{"compound": "(101) surface of α-cristobalite SiO₂ with 4.9 Q³ silanols/nm²", "system": "band of the antisymmetric C-H stretch of CH3 bonded to C (6 modes per cell) at the reacting site after the step O-H* + Hf(OEt)4 → O-Hf(OEt)3* + EtOH, A_cell = 1.6 nm²", "method": "r2SCAN+rVV10", "remark": "the product may have lower forms", "mean length of the bonds involved in the stretch [Å]": 1.093, "Cartesian interatomic force constant along the bond [eV/Å²]": 29.8}
{"compound": "SiH₂Cl₂/Si-terminated NbSi₂(101̄2) with an Br precoverage of 6.5 nm⁻²", "system": "lateral cell area: 1.53 nm²", "method": "rev-vdW-DF2", "remark": "the surface itself rearranges; an adsorbed state may be short-lived", "Cl-Si bond length of the adsorbed species [Å]": 2.06, "Si-H bond length of the adsorbed species [Å]": 1.48}
{"compound": "interstitial O in amorphous In-Ga-Zn-O with an In:Ga:Zn atomic ratio of 4:1:1", "system": "where the defect of charge 0 is a peroxide species, first O coordinated to Zn at 2.01 Å and In at 2.21 and 2.65 Å, second to In at 2.20 and 2.26 Å", "method": "HSE06", "remark": "a learned potential made the glass; not checked against measurements, and a related check on crystals missed; a single hole may be bound too weakly; one site in one model; includes a lasting rearrangement of the glass", "Ec − ε(0/-) [eV]": -0.13, "Ec − ε(-/2-) [eV]": 0.95, "ε(-/2-) − Ev [eV]": 1.34}
{"compound": "aqueous-phase H₂O₂ oxidation of the Si-Si bond in a Si(OH)₃-Si(GeH₃)₃ cluster representing SiGe", "system": "stepwise oxidative pathway, 1 M etchant, 3 added explicit waters", "method": "PBE0-D3(BJ)/SMD//B3LYP-D4", "remark": "this method missed its lab check; in ωB97M-V/SMD it lies below a neighboring minimum, so is no barrier from that side", "ΔG at 25 °C from the separated reactants to the first transition state (Si–O bond formation with hydrogen transfer) [kJ/mol]": 65.4}
{"compound": "outdiffusion of atomic oxygen at the silicon/titanium-terminated TiSi(210) surface", "system": "axes b < c < a, the most weakly bound atom of an adsorbed layer of 10.3 O atoms/nm² (10 per cell), with the others left on the surface, from its most stable site 2.15 to 4.3 Å deep to that up to 2.15 Å deep", "method": "rev-vdW-DF2", "remark": "not checked against measurements", "overall activation barrier Ea (not ZPE-corrected) [eV]": 0.66, "ΔE_ZPE (transition state minus initial state) [eV]": 0.01, "attempt frequency at 300 °C [s⁻¹]": 4.3e+12}
{"compound": "scission of the Sn-O linkage in Sn(CH₃)₂(OH)-OSn(OH)₂CH₃, a cluster model for a tin-oxo photoresist, by the OH⁻ anion in water", "system": "3 extra explicit H2O, [etchant] = 1 M, hydrolysis pathway", "method": "LC-ωPBE-D3(BJ)/SMD//B3LYP-D4", "remark": "this method missed its lab check; includes the metal's uptake of water; the metal may hold too few waters; forms with a further bridge, which can be much lower, were left out", "G(reactant complex) − G(separated reactants) at 25 °C [kJ/mol]": -23.0, "relative free energy of the product complex (PC) at 25 °C, with the sum of the isolated reactants set to zero [kJ/mol]": -16.6}
{"compound": "AlN(101̄0) fully covered by NH₂ on the top Al sites and H on the top N sites, one per site", "system": "reaction N-AlMe(OiPr)* + NH2 → N-Al(NH2)(OiPr)* + Me (ligand's substitution by a radical; following N-H* + AlMe2(OiPr) → N-AlMe(OiPr)* + CH4; the grafted Al is bonded to one N and one NH2 of the surface), lateral cell area of 0.93 nm²", "method": "r2SCAN+rVV10", "transition-state Bader charge of the reacting Al atom [e]": 2.51, "transition-state Bader charge of the reacting C atom [e]": -0.22, "transition-state Bader charge of the reacting N atom [e]": -1.32}
{"compound": "bare θ-TaN(0001), ending in Ta", "system": "ordered monolayer of the thiol C12H26S (R-SH → RS* + ½ H2, R = dodecyl), 4.48 molecules per nm², 1 per cell", "method": "optB88-vdW on rev-vdW-DF2 geometries", "remark": "not checked against measurements; noisy by about 0.05 eV", "work function of the bare surface [eV]": 5.27}
{"compound": "gaseous Zr(NHtBu)(OMe)3", "system": "name: (tert-butylamido)trimethoxozirconium", "method": "ωB97M-V//ωB97X-D3(BJ)", "N 2p character of the orbital vacated on vertical ionization [%]": 73, "C 2p character of the orbital vacated on vertical ionization [%]": 9, "Zr 4d character of the orbital vacated on vertical ionization [%]": 7, "O 2p character of the orbital vacated on vertical ionization [%]": 5, "√⟨r²⟩ of the orbital emptied upon vertical ionization [Å]": 1.6}
{"compound": "amorphous La2Si2O7", "system": "one H2 molecule, at one cell's bottleneck, in a ring of 2 La, 3 Si and 5 O atoms, centred 1.76 Å from the nearest atom of the undisturbed glass, closest contact H to O 1.96 Å", "method": "transition-state theory on r2SCAN+rVV10", "remark": "not checked against measurements; a learned potential made the glass; a structure isn't fully relaxed; the top is approximate, as no saddle converged; uncertain by an order of magnitude or more; a real film may be far more permeable", "log10 of that cell's dilute-gas permeability in mol/(m s Pa) at 25 °C": -31.5, "log10 of that cell's dilute-gas permeability in mol/(m s Pa) at 200 °C": -24.8, "log10 of that cell's dilute-gas permeability in mol/(m s Pa) at 400 °C": -21.3, "log10 of that cell's dilute-gas permeability in mol/(m s Pa) at 900 °C": -17.7}
{"compound": "Ge on Si's site near the interface of SiO2 on Si0.75Ge0.25(110) strained to Si", "system": "0.6 Å into the amorphous SiO2 from interface 1, at a site bonded to 4 O, Fermi level at the VBM of Si0.75Ge0.25, against Ge and Si", "method": "r2SCAN", "remark": "one site in one model; not checked against measurements", "defect formation energy E_f for q = 0 [eV]": 3.10}
{"compound": "gaseous B(iPr)3", "system": "name: triisopropylborane", "method": "G0W0@ωB97X-D3(BJ)//ωB97X-D3(BJ)", "BE of occupied level 7 (levels counted from the highest, degeneracies grouped) [eV]": 14.0, "BE of occupied level 8 (levels counted from the highest, degeneracies grouped) [eV]": 14.3, "BE of occupied level 9 (levels counted from the highest, degeneracies grouped) [eV]": 14.7, "BE of occupied level 10 (levels counted from the highest, degeneracies grouped) [eV]": 15.7, "BE of occupied level 11 (levels counted from the highest, degeneracies grouped) [eV]": 16.1, "BE of occupied level 12 (levels counted from the highest, degeneracies grouped) [eV]": 19.0}
{"compound": "HCOO adsorbed on Mo(321) precovered with 3.6 N(CH3)2 per nm²", "system": "1.11 nm² cell", "method": "r2SCAN+rVV10//rev-vdW-DF2", "remark": "the same calculation in rev-vdW-DF2 missed its lab check on clean surfaces", "ΔE_form with H₂O, CH₄ and H₂ gases as the energy reference [eV]": -0.15, "change in adsorption energy relative to the clean surface (positive = weaker binding) [eV]": 0.24}
{"compound": "α-Al₂O₃", "space_group": "R3̄c", "system": "H replacing O (H_O), spin-1/2 defect with net charge -2, off-site H in a vacancy-interstitial-type geometry", "method": "r2SCAN", "distance r(H–Al) to the nearest Al (counting atoms neighbouring H or its initial position) [Å]": 1.63, "longitudinal spring constant between hydrogen and its nearest aluminum atom among the neighbors of its relaxed and initial positions [eV/Å²]": 8.0, "distance r(H–Al) to the 2nd nearest of the Al atoms adjacent to H or to its site before relaxation [Å]": 1.70, "longitudinal force constant between H and the 2nd nearest of the Al atoms neighboring it or its starting site [eV/Å²]": 4.5, "distance r(H–O) to the nearest O (counting atoms neighbouring H or its initial position) [Å]": 2.11, "longitudinal spring constant between hydrogen and its nearest oxygen atom among the neighbors of its relaxed and initial positions [eV/Å²]": 4.0}
{"compound": "vitreous MgAl₂O₄", "system": "reaction Mg-O + HF → Mg-F + H-O of one molecule with one Mg-O bond, at one 2.01 Å bond picked for a low transition state, with the attacked Mg bonded to 5 O, and the leaving O to 2 Al and 1 Mg at angles of 98° and 151° to the bond, with the molecule beside it, before it reacts", "method": "r2SCAN+rVV10", "remark": "a learned potential made the glass; other bonds change too", "r(Mg_attacked–O_leaving) [Å]": 2.08, "distance from the molecule-derived F to the attacked Mg site [Å]": 3.50, "interatomic distance between the reacting molecule's F and the migrating H [Å]": 1.02, "O(leaving)–H(transferred) distance [Å]": 1.43}
{"compound": "fluorinated monoclinic HfO2(-111), with 18.3 F per nm²", "system": "one impact of a neutral 50 eV Ar atom, incident along the normal, aimed at a point 0.1 Å from the highest atom, which is F, on a line that passes 0.08 Å from F 1.8 Å above the top and 0.69 Å from Hf at the top, slab at 0 K, depths below the host's highest atom, negative above it", "method": "r2SCAN molecular dynamics", "remark": "one trajectory, not a mean", "increase in potential energy at t = 63.2 fs [eV]": 17.18, "increase in potential energy at t = 104.9 fs [eV]": 20.33, "increase in potential energy at t = 145.1 fs [eV]": 18.79, "increase in potential energy at t = 187.1 fs [eV]": 18.32, "increase in potential energy at t = 229.1 fs [eV]": 17.42, "increase in potential energy at t = 523.1 fs [eV]": 12.75}
{"compound": "V_N–H pair near the SiO₂/GaN heterointerface on the polar faces", "system": "d = 1.3 Å into GaN, interface 1: Ga-polar GaN(0001)/SiO₂", "method": "HSE06", "remark": "one site in one model; the defect moves or rebonds away from this site; includes a wider rearrangement of the stack; the passivant doesn't stay bonded at the defect; not checked against measurements", "binding energy with respect to atomic H (positive = exothermic binding), q = -1 → -1 [eV]": 1.99}
{"compound": "4H-SiC", "space_group": "P63mc", "system": "Ge on Si's site next to Mg on Si's site, on the hexagonal site of Si and the quasi-cubic site of Si, net spin 3 μB at charge +1 and 2 μB at charge 0", "method": "r2SCAN", "remark": "the pair isn't bound at some charges", "mass-weighted lattice relaxation ΔQ between the +1 and 0 charge states [amu^½ Å]": 0.57, "maximum atomic displacement between charge states +1 and 0 [Å]": 0.04}
{"compound": "missing Si atom close to the HfSiO₄/Si(001) heterointerface", "system": "1.8 Å inside the Si at interface 1, the upper (001) face against HfSiO₄, a site bonded to 4 Si, Fermi level at Si VBM, with Si as reservoir", "method": "HISS", "remark": "one site in one model; the defect moves or rebonds away from this site; not checked against measurements", "defect formation energy E_f for q = +1 [eV]": 2.25}
{"compound": "amorphous indium gallium oxide with an atomic In:Ga ratio of 1:5", "system": "Ga atom (bonded to 5 O; 2.74 Å from the defect) at interstitial H (charge +1; as a hydroxyl; nearest metals Ga at 2.5 Å, In at 2.6 Å, Ga at 2.6 Å, Ga at 2.7 Å and In at 2.8 Å)", "method": "HSE06 on r2SCAN geometries", "remark": "such values missed their lab check; a learned potential made the glass", "NQCC C_Q for Ga-71 [MHz]": 9.6}
{"compound": "gaseous Ta(NtBu)(NEt2)", "system": "name: (tert-butylimido)(diethylamido)tantalum", "method": "G0W0@ωB97X-D3(BJ)//ωB97X-D3(BJ)", "remark": "not checked against measurements", "BE of occupied level 7 (levels counted from the highest, degeneracies grouped) [eV]": 12.8, "BE of occupied level 8 (levels counted from the highest, degeneracies grouped) [eV]": 13.0, "BE of occupied level 9 (levels counted from the highest, degeneracies grouped) [eV]": 13.6, "BE of occupied level 10 (levels counted from the highest, degeneracies grouped) [eV]": 13.8, "BE of occupied level 11 (levels counted from the highest, degeneracies grouped) [eV]": 14.6, "BE of occupied level 12 (levels counted from the highest, degeneracies grouped) [eV]": 14.8}
{"compound": "the reaction HF* → F* + H* on Rh(100)", "method": "r2SCAN+rVV10//rev-vdW-DF2", "remark": "the same calculation in rev-vdW-DF2 missed its lab check", "Ea from the adsorbed reactant [eV]": 0.31, "saddle-point energy with respect to the gaseous reactant [eV]": 0.01}
{"compound": "NiAl", "space_group": "Pm3̄m", "system": "adsorbed C* on the (110) facet, unreconstructed vicinal (5 4 1̄) surface, steps along [11̄1], 10.5 Å terraces, one C per 9.9 Å of step, C at the step bonded to 1 step-foot Ni, 1 terrace Ni, 1 terrace Al and 1 step-foot Al", "method": "r2SCAN+rVV10 on rescaled PBEsol geometries", "remark": "not checked against measurements", "E − E(most stable terrace site) [eV]": 0.25}
{"compound": "the gas-phase ligand exchange Rh(acac)(cod) + Al(CH3)2Cl → Rh(cod)Cl + Al(acac)(CH3)2", "system": "acac: acetylacetonate, cod: 1,5-cyclooctadiene", "method": "ωB97X-D3(BJ)", "entropy change at 298 K and 1 bar from the separated reactants to the singlet activated complex of step 1 of 2 [J/(mol K)]": -213.1, "ZPE contribution to ΔH‡ referenced to infinitely separated reactants (singlet channel, step 1 of 2) [kJ/mol]": 5.4}
{"compound": "H₃PO₄-assisted hydrolysis of the Si–O bond in the SiGe cluster model SiH₂(GeH₃)-OH in aqueous solution", "system": "with 3 extra explicit water molecules and 1 M etchant, via an associative route", "method": "ωB97M-V/C-PCM//B3LYP-D4", "remark": "this method missed its lab check; the change with temperature is unreliable", "common logarithm of the transition-state theory (TST) rate per bond per second in 1 molar etchant at 80 °C": 1.0, "common logarithm of the transition-state theory (TST) rate per bond per second in 1 molar etchant at 160 °C": 1.5}
{"compound": "amorphous indium zinc oxide with an atomic In:Zn ratio of 1:1", "system": "O atom (bonded to 2 In and 2 Zn; to 1 In and 2 Zn without the defect; 3.47 Å from the defect) at an O vacancy (charge +2; the missing O was bonded to 2 In and 2 Zn; nearest metals In at 2.2 Å, Zn at 2.3 Å, Zn at 2.5 Å, In at 2.7 Å and Zn at 2.9 Å)", "method": "r2SCAN", "remark": "not checked against measurements; a learned potential made the glass; includes a lasting rearrangement of the glass; without the cell's charged background, about 0.2 eV higher per unit of positive charge; with the core hole its sign may differ", "O 1s binding energy shift without final-state effects, relative to the O average in the defect-free film [eV]": -0.07, "initial-state ΔBE(O 1s) vs. the same atom without the defect [eV]": -0.15}
{"compound": "zincblende GaAs", "system": "Ga-on-As antisite next to interstitial H (Ga_As–Hᵢ), charge -1, Cs symmetry, local vibrational mode: the highest of 3, an asymmetric Ga-H-Ga stretch", "method": "r2SCAN", "remark": "the cell may be too small; rough, as the stretch pulls hard on its neighbours", "harmonic frequency ω [1/cm]": 1896, "harmonic vibrational frequency (64-site supercell, single k-point) [1/cm]": 1859, "harmonic frequency with the defect's H replaced by D [1/cm]": 1345}
{"compound": "substitutional tin (Sn_Ga) near the interface in an amorphous Al₂O₃-on-InGa₃Zn₂O₈ stack, both layers amorphous", "system": "a-InGa₃Zn₂O₈ side, 0.7 Å from interface 1, site with 4 O nearest neighbors", "method": "HSE06", "remark": "one site in one model; a metastable level; the glass itself may hold the carrier; includes a wider rearrangement of the stack; not converged with the cell's size; this method missed its lab check; includes rebonding", "ε_vert(-1→0) − E_VBM(a-InGa₃Zn₂O₈) [eV]": 0.79, "ionic relaxation energy in charge state 0 after a vertical transition from charge state -1 [eV]": 1.49, "1D configuration coordinate offset ΔQ, charge states 0/-1 [amu^½ Å]": 21.7}
{"compound": "CHCHNH₂ surface species on NiSi(010) with Ni and Si in the outermost layer (axis lengths b < a < c)", "method": "optB88-vdW//rev-vdW-DF2", "remark": "the same calculation in rev-vdW-DF2 missed its lab check", "ΔE_form with CH₄, NH₃ and H₂ gases as the energy reference [eV]": 1.47}
{"compound": "reaction Ir(MeCp)(cod)* → Ir(MeCp)* + cod* on Ir(111) precovered with 3.7 NH per nm²", "system": "1.61 nm² cell, cod: 1,5-cyclooctadiene", "method": "RPBE//rev-vdW-DF2", "remark": "the layer has a lower arrangement that the search missed; the layer rearranges into a higher form than its reference, and a lower one may exist; the search may have missed a lower arrangement of the layer; the path may rise further; only an estimate, as no saddle converged; the reactant is unbound in this method, so this means little", "Ea from the adsorbed reactant [eV]": 2.53}
{"compound": "zincblende AlAs", "system": "C replacing As next to the As vacancy (C_As–V_As), charge +2, Cs symmetry, local vibrational mode: the 2nd highest of 8", "method": "r2SCAN", "remark": "the structure may be metastable in r2SCAN", "harmonic frequency ω [1/cm]": 620, "harmonic vibrational frequency (64-site supercell, single k-point) [1/cm]": 625, "harmonic wavenumber ν̃ with the defect's carbon-12 atom replaced by carbon-13 [1/cm]": 600}
{"compound": "amorphous In-Ga-Zn oxide (In:Ga:Zn = 1:3:6)", "system": "In atom (bonded to 5 O; 3.35 Å from the defect) at interstitial H (charge -1; as H on metal; nearest metals Zn at 1.6 Å, Zn at 1.8 Å, Zn at 2.6 Å, Ga at 2.9 Å and Ga at 3.4 Å)", "method": "r2SCAN", "remark": "such values missed their lab check, which had only other elements; a learned potential made the glass; usually not the lowest form at this charge; includes a lasting rearrangement of the glass", "¹¹⁵In NMR quadrupolar coupling parameter C_Q [MHz]": 332, "electric-field-gradient (EFG) asymmetry η": 0.48}